Calculated properties

We ran GGA-PBEsol on Bi2 Ge3 O9 (space group P6_3/m) ((0001)-plane biaxial strain: +1.5%) and found that its E_strain is 1.709 meV/atom and its average in-plane stress (σ_xx + σ_yy)/2 (tensile > 0) is 1.445 GPa.